crystal; symmetry; system; method; remark; result
alpha-Al2O3; R-3c; Ca on Al's site next to a vacancy of O, charge 0, spin 1/2, about C1 symmetry, nucleus: O with 4 Al at 1.91 to 1.97 Å, 4.22 Å from the atom with the most spin; r2SCAN on HSE06 geometries; -; "e²qQ/h for ¹⁷O 2.83 MHz; net spin within the atom's Voronoi cell 0.033 electrons"
m-HfO₂; -; defect pair of a S-for-O substitution and a W-for-Hf substitution, charge +1, spin 1/2, on the O site with 4 Hf at a mean 2.20 Å, about C1 symmetry, nucleus: O with 1 W at 1.95 Å and 2 Hf at 2.10 Å, 1.95 Å from the atom with the most spin; DD-PBE0 on HSE06 geometries; the sign means little, as η is near 1; e²qQ/h for ¹⁷O -2.02 MHz
HfZrO4; Pc; Ta on Hf's site, polar orthorhombic phase, Hf and Zr in alternate (001) planes, charge 0, spin 1/2, about C1 symmetry, nucleus: O with 1 Hf at 2.12 Å, 2 Zr at 2.15 to 2.24 Å and 1 Ta at 2.23 Å, 2.23 Å from the atom with the most spin; r2SCAN on HSE06 geometries; -; "e²qQ/h for ¹⁷O 0.74 MHz; net spin within the atom's Voronoi cell 0.033 electrons"